Calculated properties

- α-cristobalite SiO₂(101) with a single-silanol density of 4.9 nm⁻², band of the Ru-O stretch of OH bonded to Ru (mixed with the skeletal bend at C bonded to O and Ru; skeletal bend at Ru bonded to two C and three O; one mode per cell) at the reacting site after the step O-Ru(C5H5)(CO)2* + H2O → O-Ru(OH)(CO)2* + CpH (earlier: RuCpEt(CO)2 binds at O-H and loses Et as C2H6), slab model with a cell area of 1.6 nm²: rev-vdW-DF2 (remark: the product may have lower forms) ⟨d⟩ of the stretching bonds 2.048 angstrom